Compound, Space group, Method, Result
Y2MgCo5B2, P4/mbm, DFT (r2SCAN), ΔE_f -0.2 eV/atom
LiPdPSe4, I4/mcm, DFT (r2SCAN), mean atoms-in-molecules (AIM) charge on Li 0.93 e; mean atoms-in-molecules (AIM) charge on Pd 0.20 e; mean atoms-in-molecules (AIM) charge on P 0.50 e; mean atoms-in-molecules (AIM) charge on Se -0.41 e
Ti3Nb2Mo, P21/m, DFT (r2SCAN), ΔE_f 0.0 eV/atom
BaAgSb, P-6m2, r2SCAN+rVV10, bulk modulus 46 GPa
ThPd, Pnma, DFT (r2SCAN), density of electronic states at ε_F 0.83 per eV per atom
C14H14Br2NbO4, C2/c, r2SCAN+rVV10, NN H–C separation 1.08 Å; NN C–O separation 1.21 Å; shortest C–C bond length 1.41 Å; NN Nb–C separation 2.37 Å; NN Nb–Br separation 2.62 Å
V2CrRh, P4/mmm, DFT (r2SCAN), mean local plus induced spin moment per V atom 1.24 Bohr magnetons; mean local plus induced spin moment per Cr atom 1.45 Bohr magnetons
Hf2Fe3Ir, R-3m, DFT (r2SCAN), interband ε_2 at 3 eV 17; interband ε_2 at 5 eV 8.7